Calculated properties

r²SCAN run on Be2Zn (space group Fd-3m, no. 227) finished: volume = 10 Å³ per atom
r²SCAN run on TiCoB (space group P-62m, no. 189) finished: volume = 10 Å³ per atom